DFT results

At the DFT-PBEsol level, Fe7 Mn1 N2 (space group I4/mmm) (remark: not the ground state; without LO-TO splitting) shows a highest Γ-point phonon frequency of 743 cm⁻¹.

At the PET-MAD-S 1.6 (machine-learned potential) level, As1 Pd1 S4 V2 (space group P-3m1) shows a minimum optical phonon frequency ω_min at the Γ point (imaginary modes negative) of 32.41 cm⁻¹.

According to MACE-MPA-0 (machine-learned potential), Ag1 Cu1 Y1 (space group C2/m) has a minimum optical phonon frequency ω_min at the Γ point (imaginary modes negative) of 80.58 cm⁻¹.

At the DFT-r2SCAN level, Hg1 Mg5 O6 (space group C2/m) shows a CBM effective mass of 0.34 m0.

At the DFT-r2SCAN level, CdZn5SSe5 (space group Pm) shows an atomic volume of 23.1 Å^3/atom.

According to DFT-r2SCAN, Ag2 Cu1 W1 (space group I4/mmm) has a ρ0λ within the basal plane of 12.17 10⁻¹⁶ Ω m² and a product of resistivity and electron mean free path along the c direction of 14.89 10⁻¹⁶ Ω m².

According to BLYP, Ga1 Ge1 (space group P4/nmm) (in the unit cell of SnGe) has a calculated band-gap energy of 0.00 eV.

According to RPA@r2SCAN, anatase-type tin dioxide has an E_form of -1.84 eV per atom. Experiment gives SnO2 (tetragonal, P42/mnm) a formation enthalpy of -580.7 kJ/mol (298 K).

According to DFT-PBEsol, Mg1 Te4 Zn3 (space group P-4m2) (remark: without LO-TO splitting) has a highest Γ-point phonon frequency of 291 cm⁻¹.

At the HISS level, Ca1 Ge1 O1 (space group P4/nmm) shows a calculated band-gap energy of 0.00 eV.

According to DFT-r2SCAN, Bi1 Cu1 Ge1 (space group F-43m) has an E_form of 0.27 eV per atom.

At the DFT-r2SCAN level, B19 MoRh shows a bulk modulus B of 287 GPa.

According to DFT-HSE06, C2 Ge1 Si3 (space group Imm2) has a density of states within about 0.2 eV of the Fermi energy of 0.112 states/eV per atom.

At the MACE-MPA-0 (machine-learned potential) level, Ba2PbGeO6 (space group P21) shows an E_form of -2.10 eV per atom.

According to DFT-r2SCAN, Be5 S1 Te4 (space group R3m) ((10-10) biaxial strain, ε∥ = +2%, ε⊥ = 0) has a total energy per atom referenced to zero strain of 8.011 meV atom⁻¹ and a half-trace of the in-plane stress tensor (compression negative) of 2.921 GPa.

At the DFT-PBEsol level, Ir1 Mo1 Ti1 W1 (space group F-43m) shows a minimum optical phonon frequency ω_min at the Γ point (imaginary modes negative) of 125.4 cm⁻¹, a λ of 0.751 and an electronic mean free path ℓ at 300 K of 2.659 nm.

At the DFT-HSE06 level, Be4 Cd1 Te5 (space group I-4m2) (-0.8% uniaxial strain parallel to [001]) shows a lattice parameter along the a axis of 4.085 Å, a lattice constant c of 29.40 Å, a mass density of 5.324 g cm⁻³, an average nearest-neighbor distance of 2.486 Å, a shortest Be nearest-neighbour distance of 2.444 Å and a distance from beryllium to the furthest atom in its first coordination sphere of 2.464 Å.

At the DFT-PBEsol level, HgZnSe2 (space group P-4m2) (at 1.5 GPa) shows a minimum optical phonon frequency ω_min at the Γ point (imaginary modes negative) of 32.75 cm⁻¹, a mean phonon thermal conductivity κph at a temperature of 300 K of 2.158 W/mK, a κph(300 K) perpendicular to the c axis of 2.422 W/mK, a phonon thermal conductivity along the c-axis at 300 K of 1.630 W/mK and an isotopically pure lattice thermal conductivity κ_pure at 300 K, averaged over x, y and z of 2.177 W/mK.

According to DFT-r2SCAN, La5 Lu3 O12 (space group Pm) has an average ε∞ of 4.652 and a directionally averaged long-wavelength refractive index of 2.157.

According to DFT-r2SCAN, Ge1 Si5 Sn6 (space group Cm) has an average distance from Ge to its 4 nearest neighbors of 2.522 Å and an average distance from Si to its 4 nearest neighbors of 2.538 Å.

At the DFT-r2SCAN level, Bi1 Br1 Ca1 S2 (space group C2/m) shows a minimum optical phonon frequency ω_min at the Γ point (imaginary modes negative) of 29.69 cm⁻¹, an average ε∞ of 5.629 and a directionally averaged long-wavelength refractive index of 2.373.

At the DFT-r2SCAN level, ZrSc3In2Al2 (space group I4mm) shows a mass density of 5.115 g cm⁻³, an average nearest-neighbor distance of 2.999 Å, a lattice parameter along the a axis of 4.394 Å, a lattice constant c of 17.14 Å, an average distance from Zr to its 12 nearest neighbors of 3.080 Å and an average distance from Sc to its 12 nearest neighbors of 3.085 Å.

According to DFT-PBEsol, In3Pb (space group Pm-3m) has a bulk modulus B of 44 GPa.

According to DFT-PBEsol, Po2 S1 Se1 Zn4 (space group I-4) (+1% uniaxial strain parallel to [110]) has a minimum optical phonon frequency ω_min at the Γ point (imaginary modes negative) of 48.72 cm⁻¹.